Simulation summary

[r2SCAN] Ag2BiO3 in Pnn2: enthalpy of formation = -0.6 eV atom⁻¹
[r2SCAN] Ba6Ti7Ta9O42 in Cm: magnetization M = 0.0 μB per atom
[r²SCAN+rVV10] AgMgGaSe3 in C222: calculated density = 4.86 g/cc, energy relative to the most stable decomposition products = 34 meV/atom, atomisation energy per atom = 3.49 eV atom⁻¹
[Boltzmann equation in r²SCAN+rVV10] Bi4SeS2 in R-3m (remark: without scattering by electrons; metallic, and in good metals electrons carry most of the heat; the lattice part leaves out scattering by electrons, so may be too high): lattice thermal conductivity anisotropy ratio κ_max/κ_min at 300 K (BTE, r2SCAN) = 3.65, lowest principal lattice thermal conductivity at 300 K from the phonon Boltzmann equation with r2SCAN force constants = 0.59 W/mK, direction-averaged lattice contribution to the thermal conductivity at 300 K from Boltzmann transport theory at the r2SCAN level = 1.62 W/mK
[r²SCAN+rVV10] Ca3MgSe4 in Cmmm: enthalpy of formation = -2.1 eV atom⁻¹
[r2SCAN] CaLaGe3 in Fmmm: V/N = 26 Å^3/atom
[G0W0 from r²SCAN (with r²SCAN's spin-orbit coupling added)] CaBeSn2As4 in I-4: calculated lowest direct G₀W₀ quasiparticle gap including SOC = 1.00 eV, calculated difference between the direct and fundamental band gaps (G0W0+SOC) = 0.00 eV
[r²SCAN+rVV10] LaGaGeH in P3m1: magnetization M = 0.0 μB per atom
[r2SCAN] HfTi2Sn in Cmcm: shear modulus = 69 GPa, Young's modulus of elasticity = 172 GPa
[r²SCAN, with independent particles] Hf5O2N5 in C2/m: k (film, λ = 193 nm) = 1.33, film n at 193 nm = 2.61, film thickness required to reach an optical density of 3 at 193 nm = 77 nm
[Boltzmann equation in r²SCAN] Zn4SeS3 in R3m: fraction of the phonon thermal conductivity carried by interband tunneling at 300 K (r2SCAN BTE) = 1.54 %, lattice thermal conductivity anisotropy ratio κ_max/κ_min at 300 K (BTE, r2SCAN) = 1.13, lowest principal lattice thermal conductivity at 300 K from the phonon Boltzmann equation with r2SCAN force constants = 17.17 W/mK, ⟨Γ/ω⟩ (phonon BTE, r2SCAN, 300 K) = 1.69 %, average κL (r2SCAN, 300 K) = 18.7 W/mK
[G0W0 with spin-orbit coupling] Zn3Al2Te6 in R3: calculated band gap = 2.7 eV
[r2SCAN] (20-1)-oriented La3Cu2 surface in C2/m: surface energy σ = 0.7 J/m2
[r²SCAN+rVV10] (11-20)-oriented TlGe3SbTe5 surface in R3m: surface energy σ = 0.4 J/m2
[PBEsol] (111)-oriented ScTaRu2 surface in Fm-3m: surface energy σ = 2.8 J/m2
[r²SCAN+U] LaCu2O4 in C2/c: V/N = 12 Å^3/atom
[Boltzmann equation in r²SCAN] MgZnSeS in P3m1: fraction of the phonon thermal conductivity carried by interband tunneling at 300 K (r2SCAN BTE) = 0.40 %, lattice thermal conductivity anisotropy ratio κ_max/κ_min at 300 K (BTE, r2SCAN) = 1.38, lowest principal lattice thermal conductivity at 300 K from the phonon Boltzmann equation with r2SCAN force constants = 13.62 W/mK, ⟨Γ/ω⟩ (phonon BTE, r2SCAN, 300 K) = 1.03 %, direction-averaged lattice contribution to the thermal conductivity at 300 K from Boltzmann transport theory at the r2SCAN level = 17.11 W/mK
[r²SCAN+rVV10] Ga2AlTe3 in C2/m: calculated density = 4.94 g/cc, energy relative to the most stable decomposition products = 11 meV/atom, atomisation energy per atom = 3.31 eV atom⁻¹
[Boltzmann equation in the hybrid HSE06] MgCr2S4 in Fd-3m: wave-like tunneling fraction of κL at 300 K from the Boltzmann transport equation with HSE06 = 1.99 %, average phonon linewidth as a percentage of frequency at 300 K from a BTE calculation at the HSE06 level = 0.41 %
[r²SCAN+rVV10] (01-12)-oriented Ca2Au10Bi3 surface in R3m: surface energy σ = 1.0 J/m2
[Meep, on r²SCAN with the gap of HSE06] MgFe2O4 in P4_122: extinction ratio of the wire grid at 248 nm = 21.3 dB, wire-grid transmittance T at λ = 248 nm = 49 %
[r²SCAN+rVV10] LiSb4Te7 in P3m1: Drude plasma frequency for E ∥ a = 1.65 eV, b-axis plasma energy ħω_p = 1.65 eV, ħω_p,c = 1.07 eV, highest Drude plasma frequency along any direction = 1.65 eV
[r2SCAN] (2-1-12)-oriented ScHfSbO6 surface in P312: surface energy σ = 1.2 J/m2
[r2SCAN] Ba6Pt2Zn in P-31m: magnetization M = 0.0 μB per atom
[r2SCAN] La2Ni5B4 in C2/m: calculated density = 7.34 g/cc, energy relative to the most stable decomposition products = 3 meV/atom, atomisation energy per atom = 5.56 eV atom⁻¹, N(EF) = 0.42 per eV per atom
[HSE06] Ca3CdO4 in Pmmn: maximum directional lattice thermal conductivity κ_lat at T = 300 K (BTE with HSE06 force constants) = 23.53 W/mK, HSE06 gain in phonon thermal conductivity at 300 K on removing isotope scattering = 1.3 %
[r²SCAN+rVV10] (100)-oriented LiSr4B3N6 surface in Im-3m (remark: may be polar): surface energy σ = 2.1 J/m2
[HSE06+D3] Rb2SnO2 in P2_12_12_1: calculated direct band gap = 3.10 eV, calculated density = 4.68 g/cc, energy relative to the most stable decomposition products = -13 meV/atom
[r²SCANh] chalcopyrite AgGaSe2: magnetization M = 0.0 μB per atom
[r2SCAN] Sm5Ru2 in C2/c: calculated density = 8.30 g/cc, N(EF) = 0.80 per eV per atom
[r2SCAN] Tl2S3 in Cmc2_1: enthalpy of formation = -0.3 eV atom⁻¹
[r²SCAN+rVV10] (001)-oriented CdZn3S4 surface in I-42m: surface energy σ = 0.8 J/m2